| formula | symmetry | system | theory | remark | result |
|---|---|---|---|---|---|
| Cu3CoTa4Nb4Ti4 | P-43m | - | MACE-MPA-0 (machine-learned potential) | - | GH 43.20 GPa; Hill Young's modulus EH 118.7 GPa; elastic stiffness c11 185.2 GPa; elastic stiffness c12 141.7 GPa; elastic stiffness c44 68.23 GPa; VRH Poisson's ratio 0.373 |
| Ni7Ge | P-6m2 | +3.6% biaxial strain parallel to (0001) | r2SCAN-L | - | net magnetic moment μ 0.37 μ_B/atom |
| ZrSnO3 | Amm2 | - | AM05 | - | V/N 14.4 Å3/atom |
| NiCuRh8 | P4/mmm | - | r2SCAN | - | lattice parameter a 2.688 Å; c-axis lattice parameter 18.38 Å; density ρ 11.82 g cm⁻³; nearest-neighbor distance averaged over all atoms 2.624 Å; shortest center-to-vertex distance in the Rh coordination polyhedron 2.557 Å; largest Rh–ligand distance in the first coordination shell 2.693 Å |
| Al3Fe2 | I4/mmm | - | r2SCAN | doubtful | electronic DOS in a window of about ±0.2 eV centered on the Fermi energy 0.841 states/eV per atom |
| Sc2Y6CN | P4/mmm | lattice fixed to that of Y6Ga2CN | HSE06 | - | theoretical band-gap energy 0.00 eV |
| In2CuSbSe2 | I-4m2 | lattice fixed to that of CuIn2AsSe2 | r2SCAN | - | elastic stiffness c44 26.37 GPa; VRH Poisson's ratio 0.378; longitudinal sound velocity vl (polycrystalline) 4.097 km/s; vt (polycrystal) 1.817 km/s; θD from the mean sound velocity 206.3 K |
| Sc3FeO6 | Cmc21 | - | PBEsol+DMFT | not the ground state | theoretical band-gap energy 3.47 eV |
| ordered Hf0.5Ti0.5As0.5Sb0.5 | P3m1 | P3m1 chemical order, 38% hetero-pairs | HSE12 | - | electronic DOS in a window of about ±0.4 eV centered on the Fermi energy 0.310 states/eV per atom |
| MgCd3SeTe3 | R3m | - | PET-OMAD-S (machine-learned potential) | - | GH 13.72 GPa; Hill Young's modulus EH 37.02 GPa; elastic stiffness c11 63.96 GPa; elastic stiffness c12 31.94 GPa; elastic stiffness c13 27.93 GPa; elastic stiffness c33 65.40 GPa |
| SnBa6O8 | Fm-3m | +3% biaxial strain parallel to (001), zero out-of-plane strain | PBEsol | - | theoretical band-gap energy 1.38 eV |
| ordered HfRuSi0.5Ge1.5 | Amm2 | lattice fixed to that of Hf2Ni2SiGe3 | LDA | - | electronic DOS in a window of about ±0.2 eV centered on the Fermi energy 0.512 states/eV per atom |
| SnCs2Br4I2 | I4/mmm | - | PET-MAD-S 1.6+D3(BJ) (machine-learned potential) | without LO-TO splitting | highest optical phonon frequency at Γ 201 cm⁻¹ |
| Ga2Ba3O6 | I4/mmm | at a pressure of 5 GPa | HSE06 | - | theoretical smallest valence-to-conduction band gap at the same k-point 3.094 eV |
| RbKPb2As2 | P3m1 | - | r2SCAN+SOC | - | hole effective mass (harmonic mean over directions) 0.247 m0 |
| Co2B | I4/mcm | - | PET-OMat-S (machine-learned potential) | - | E_form -0.26 eV per atom |